DFT results

bare Ru(0001), reaction HfCl4 → HfCl3* + Cl* at a full inhibitor layer of p-toluidine (bound by toluidine → C7H8N* + ½ H2; 1.9 per nm²), 1.57 nm² cell; r²SCAN+rVV10 (remark: an unconfirmed saddle; the inhibitors move aside, over an unknown barrier); atoms-in-molecules (AIM) charge of the reacting Ru atom at the transition state: -0.15 e; atoms-in-molecules (AIM) charge of the reacting Hf atom at the transition state: 2.17 e; atoms-in-molecules (AIM) charge of the reacting Cl atom at the transition state: -0.52 e